Crystal, Case, Method, Remark, Result
"4H-SiC(0001), with one H on each top Si atom", "surface Si atom (bonded to 3 C, and to Hf of the adsorbate; 0.1 Å above the adsorbate-free surface's top heavy atom) beside the adsorbed product of the step Si-H* + HfCl4 → Si-HfCl3* + HCl, coverage 1.02 per nm²", PBEsol ΔSCF on r2SCAN+rVV10 geometries, "its lab check passed, but had no case like this; the product may have lower forms", "Si 2p3/2 binding energy (referenced to the vacuum level of the adsorbate-free surface, calibrated to one measured line) 104.92 eV; Si 2p3/2 core-level shift with respect to the substrate line -0.66 eV"
β-Si3N4(0001) with 6.0 Cl and 6.0 NH per nm², surface Si atom (bonded to 4 N; 3.2 Å below the surface's top heavy atom; one of 9 alike), PBEsol ΔSCF on r2SCAN+rVV10 geometries, "its lab check passed, but had no case like this", silicon 2p3/2 ionisation energy referred to the vacuum level and calibrated against one measured line 106.75 eV
"dimerized Si(100) (2×1) with a monolayer of Cl, one on each dimer atom", "surface Si atom (bonded to 4 Si and Cl; 2.9 Å below the adsorbate-free surface's top heavy atom) beside intact adsorbed imidazole, surface coverage 0.85 nm⁻²", HSE06 ΔSCF on r2SCAN+rVV10 geometries, a bond of the surface opens, "Si 2p3/2 binding energy (referenced to the vacuum level of the adsorbate-free surface, calibrated to one measured line) 105.42 eV; Si 2p3/2 core-level shift with respect to the substrate line 0.35 eV"
bare Ru(0001), "Si atom (bonded to N and 3 C) of intact adsorbed SiMe3(NEt2), coverage 0.99 per nm²", PBEsol ΔSCF on r2SCAN+rVV10 geometries, "its lab check passed, but had no case like this; the hole is probably overscreened in this small cell", Si 2p3/2 core-electron binding energy (CEBE) from EF on a scale anchored to one measured line 100.98 eV